PBE+D3(BJ) gives In2B2N3P in P3m1, no. 156 an atomic volume of 13.1 Å^3/atom.